Simulation summary

crystal	space group	functional	result
AgZn11Ga17	Cm	r2SCAN	electrons per atom (filled shells, Ag 4d) 9.7; band centre from the Fermi level (filled shells, Ag 4d) -5.71 eV; electrons per atom (filled shells, Zn 3d) 9.9; band centre from the Fermi level (filled shells, Zn 3d) -7.85 eV; electrons per atom (filled shells, Ga 4s) 1.4; band centre from the Fermi level (filled shells, Ga 4s) -5.77 eV
orthorhombic NiYbGe	Pnma, #62	r2SCAN	calculated band gap with spin-orbit coupling 0.00 eV
tetragonal Pt₃FeZr₂Si₄	P-4m2, #115	r2SCAN	electrons per atom (filled shells, Si 3p) 3.0; band centre from the Fermi level (filled shells, Si 3p) -4.42 eV
monoclinic IrSn₃S₈	C2/m, #12	r2SCAN+rVV10	colour CIELAB (L*) 62; colour CIELAB (a*) -4; colour CIELAB (b*) -8; colour CIELAB (C*) 8
orthorhombic SnPtNd	Pnma, #62	r2SCAN	volume 23 Å³ per atom
tetragonal Zn₈Rh₄Ca	I4/mmm, #139	r2SCAN	interband ε2 (0.5 eV) 48; interband ε2 (0.75 eV) 32; interband ε2 (1 eV) 21; interband ε2 (1.25 eV) 15; interband ε2 (1.5 eV) 11; interband ε2 (2 eV) 10
Ag3Br2Cl3	Cm	HSE06	calculated band gap 0.4 eV
tetragonal Sn₅AsTe₄	I4/mmm, #139	r2SCAN+rVV10	states at Fermi level with spin-orbit coupling 0.38 per eV per atom
monoclinic InPt₂Mg₈	C2/m, #12	r2SCAN	mean Bader basin volume (Mg) 8.9 Å³; mean Bader basin volume (Pt) 53.8 Å³; mean Bader basin volume (In) 55.1 Å³
rhombohedral TiCa₃Sr₃S₈	R-3m, #166	r2SCAN+rVV10	distance to the next valence band 0.00 eV
tetragonal ordered Ba₀.₂Ca₀.₈Zn	P4/mmm, #123	r2SCAN	mean Bader basin volume (Ba) 29.4 Å³; mean Bader basin volume (Ca) 15.6 Å³; mean Bader basin volume (Zn) 33.7 Å³
orthorhombic CdLaCsTe₃	Cmcm, #63	r2SCAN+rVV10	elastic constant (C11) 46.0 GPa; elastic constant (C12) 13.1 GPa; elastic constant (C13) 9.3 GPa; elastic constant (C22) 23.1 GPa; elastic constant (C23) 9.1 GPa; elastic constant (C33) 55.3 GPa